Simulation summary

PBEsol predicts that Co3Ni5 in P4/mmm (on the lattice of Co3Cu5) has an avg. NN distance r<sub>NN</sub> of 2.444 Å and an average distance from the Ni site to its 12 nearest neighbors of 2.503 Å.
PBEsol predicts that Pr2O3 in P-3m1 (-3.6% biaxial strain in the (11-20) plane, other dimensions held) has an avg. NN distance r<sub>NN</sub> of 2.284 Å, a distance from oxygen to the closest atom in its first coordination shell of 2.235 Å and a maximum first-shell bond length around oxygen of 2.555 Å.
HSE06 gives Hg<sub>3</sub>MgS<sub>4</sub> in Amm2, #38 (+3.6% shear strain between [001] and [010]) an avg. NN distance r<sub>NN</sub> of 2.513 Å, a distance from mercury to the closest atom in its first coordination shell of 2.550 Å and a maximum first-shell bond length around mercury of 2.573 Å.
r2SCAN gives AgCoInMg in P-42m, #111 (on the lattice of MgIrAgIn) an avg. NN distance r<sub>NN</sub> of 2.772 Å and an average distance from the Co site to its 12 nearest neighbors of 2.896 Å.